DFT results

Compound & Space group & Method & Result \\
\hline
Ba$_{3}$Pt$_{2}$Sn$_{4}$ & No. 12 & r2SCAN & closest Pt–Sn contact distance 2.63 angstrom; closest Ba–Sn contact distance 3.60 angstrom \\
zinc silicon diarsenide (ZnSiAs$_{2}$) & No. 160 & r2SCAN & closest Si–As contact distance 2.28 angstrom; closest Zn–As contact distance 2.37 angstrom \\
Ti$_{4}$SnPN$_{2}$ & No. 187 & r2SCAN & closest Ti–N contact distance 2.10 angstrom; closest Ti–P contact distance 2.49 angstrom; closest Ti–Sn contact distance 2.93 angstrom \\
EuPtGa & No. 62 & r2SCAN & closest Pt–Ga contact distance 2.65 angstrom; closest Eu–Pt contact distance 3.01 angstrom \\
Y$_{2}$C$_{2}$S & No. 15 & r2SCAN & minimum C–C interatomic distance 1.32 angstrom; closest Y–C contact distance 2.33 angstrom; closest Y–S contact distance 2.82 angstrom \\
NaMnICl$_{2}$ & No. 11 & r2SCAN+U+rVV10 & closest Mn–Cl contact distance 2.41 angstrom; closest Mn–I contact distance 2.71 angstrom; closest Na–Cl contact distance 2.76 angstrom \\
CuAu$_{3}$Al & No. 63 & r2SCAN & closest Au–Al contact distance 2.66 angstrom; closest Cu–Au contact distance 2.67 angstrom \\
ordered Ba$_{2}$Ge$_{0.5}$Si$_{0.5}$ & No. 166 & r2SCAN & closest Ba–Si contact distance 3.46 angstrom; closest Ba–Ge contact distance 3.47 angstrom \\
ScRh4ZnAl2 & P4/mmm & r2SCAN & closest Rh–Al contact distance 2.60 angstrom; closest Rh–Zn contact distance 2.60 angstrom; closest Sc–Rh contact distance 2.66 angstrom \\
TeI$_{3}$Br & No. 31 & r2SCAN+rVV10 & closest Te–Br contact distance 2.56 angstrom; closest Te–I contact distance 2.80 angstrom \\
ordered Sr$_{0.25}$Ca$_{0.75}$Zn & No. 123 & r2SCAN & closest Ca–Zn contact distance 3.16 angstrom; closest Sr–Zn contact distance 3.28 angstrom \\
Mo5GeB2 & I4/mcm & r2SCAN & minimum B–B interatomic distance 2.13 angstrom; closest Mo–B contact distance 2.32 angstrom; closest Mo–Ge contact distance 2.60 angstrom \\
ScMgHfAg & No. 99 & r2SCAN & closest Mg–Ag contact distance 2.90 angstrom; closest Sc–Ag contact distance 3.03 angstrom; closest Sc–Hf contact distance 3.12 angstrom \\
RbKTeO$_{3}$ & No. 150 & r2SCAN & closest Te–O contact distance 1.86 angstrom; closest K–O contact distance 2.68 angstrom; closest Rb–O contact distance 3.03 angstrom \\
RbAuF6 & R-3 & r2SCAN & closest Au–F contact distance 1.91 angstrom; closest Rb–F contact distance 2.96 angstrom \\
Li2MgGeSe4 & Pmn21 & r2SCAN & closest Ge–Se contact distance 2.36 angstrom; closest Li–Se contact distance 2.51 angstrom; closest Mg–Se contact distance 2.56 angstrom \\
LiCuNpS$_{3}$ & No. 63 & r2SCAN & closest Cu–S contact distance 2.27 angstrom; closest Np–S contact distance 2.69 angstrom; closest Li–S contact distance 2.78 angstrom \\
BaCo$_{2}$Si$_{2}$O$_{7}$ & No. 15 & r2SCAN+U & closest Si–O contact distance 1.61 angstrom; closest Co–O contact distance 1.97 angstrom; closest Ba–O contact distance 2.69 angstrom \\
thallous dichromate (Tl$_{2}$Cr$_{2}$O$_{7}$) & No. 2 & r2SCAN & closest Cr–O contact distance 1.61 angstrom; closest Tl–O contact distance 2.71 angstrom \\
tetragonal BaAcO2Br & I4mm, #107 & r2SCAN+rVV10 & closest Ac–O contact distance 2.39 angstrom; closest Ba–O contact distance 2.55 angstrom; closest Ac–Br contact distance 3.70 angstrom \\
KHg$_{2}$Br$_{4}$ & No. 1 & r2SCAN+rVV10 & closest Hg–Br contact distance 2.47 angstrom; closest K–Br contact distance 3.25 angstrom \\
YCrCl$_{6}$ & No. 5 & r2SCAN+U+rVV10 & closest Cr–Cl contact distance 2.36 angstrom; closest Y–Cl contact distance 2.63 angstrom \\
Tl2Cu2TiTe4 & C222 & r2SCAN+rVV10 & closest Cu–Te contact distance 2.59 angstrom; closest Ti–Te contact distance 2.61 angstrom; closest Tl–Te contact distance 3.54 angstrom \\
GdTbO$_{2}$Br$_{2}$ & No. 99 & r2SCAN+rVV10 & closest Tb–O contact distance 2.24 angstrom; closest Gd–O contact distance 2.26 angstrom; closest Gd–Br contact distance 3.17 angstrom; closest Tb–Br contact distance 3.17 angstrom \\
FeSb4 & C2221 & r2SCAN & closest Fe–Sb contact distance 2.52 angstrom \\
LaPdAl$_{4}$ & No. 51 & r2SCAN & closest Pd–Al contact distance 2.40 angstrom; closest La–Al contact distance 3.10 angstrom \\
Sr8Ga7 & P213 & r2SCAN & minimum Ga–Ga interatomic distance 2.62 angstrom; closest Sr–Ga contact distance 3.24 angstrom \\
Ac$_{2}$RuO$_{6}$ & No. 14 & r2SCAN & closest Ru–O contact distance 1.89 angstrom; closest Ac–O contact distance 2.49 angstrom \\
Ag$_{5}$SbSe$_{5}$ & No. 12 & r2SCAN & closest Ag–Se contact distance 2.58 angstrom; closest Sb–Se contact distance 2.72 angstrom \\
Sc$_{6}$MnIr$_{5}$ & No. 65 & r2SCAN & closest Sc–Ir contact distance 2.75 angstrom; closest Sc–Mn contact distance 2.83 angstrom \\
PbBAsS4 & P21 & r2SCAN+rVV10 & closest B–S contact distance 1.78 angstrom; closest As–S contact distance 2.28 angstrom; closest Pb–S contact distance 2.70 angstrom \\
LiSrNpO$_{5}$ & No. 15 & r2SCAN & closest Np–O contact distance 1.92 angstrom; closest Li–O contact distance 1.98 angstrom; closest Sr–O contact distance 2.43 angstrom \\